Calculated properties

compound; symmetry; case; functional; result; measured
Pt3AlO2; P-3m1; -; r²SCAN; volume 12.2 Å³ per atom; -
Ba1 N1 S4 V3; Pmmn, #59; -; HSE06; formation energy -1.55 eV per atom; -
Fe11 Nb6 Zr2; P-6m2, #187; double counting: fixed, bands: pbesol, kelvin: 600; PBEsol+DMFT at 600 K with a fixed double counting, paramagnetic; "paramagnet's gap by DMFT 0.0 eV; mass enhancement by DMFT 2.08; electronic heat capacity coefficient γ by DMFT, per formula unit 207.5 mJ/(mol K²); paramagnet's largest lasting local moment along one axis by DMFT 1.02 μB; largest instantaneous local moment along one axis by DMFT 2.07 μB"; -
Ge1 N1 V2; P63/mmc, #194; -; r²SCAN; formation energy -0.81 eV per atom; -
Al4 Be15 O21; Cm, #8; -; G₀W₀@r2SCAN, before the exciton; calculated band gap by G0W0, before the exciton 10.58 eV; -
Mo3 Sn2 Ti1; P3m1, #156; -; r²SCAN; formation energy -0.06 eV per atom; -
Pb3CdZn2O6(OH)6; P21/c; -; r2SCAN+rVV10; energy above competing phases 1 meV/atom; -
Pd3 S4; Fd-3m, #227; -; r²SCAN; volume 18.1 Å³ per atom; -
Al1 Fe1 Ga6; P1, #1; -; the learned potential PET-OMATPES, at its own relaxed structure and not DFT's; "volume in a learned potential, at its own relaxed structure 17.10 Å³ per atom; formation energy in a learned potential, at its own relaxed structures 0.001 eV per atom; energy above rivals in a learned potential, at its own relaxed structures 77 meV per atom"; -
As2 Ca1 Cu2 Mg1; P21/m, #11; -; r²SCAN; formation energy -0.68 eV per atom; -
LiO3; Imm2; -; HSE06; calculated least direct gap 3.36 eV; -
cubic double perovskite Ba2ZnUO6; -; -; r²SCAN; magnetic moment 0.00 μB per atom; -
CO2; Pbcn; -; r²SCAN; "density 1.61 g/cm³; energy above competing phases 12 meV/atom; cohesive energy 5.78 eV/atom"; CO2 (solid, Pa-3): density = 1.563 g/cm³ (dry ice)
Na2 O7 V3; C2/m, #12; -; HSE06; calculated least direct gap 2.44 eV; -
La1 Mn2 V1; Cmcm, #63; -; r²SCAN; formation energy -0.08 eV per atom; -
Mn1 Pd1 Pt1; P4/mmm, #123; -; r²SCAN; volume 14.8 Å³ per atom; -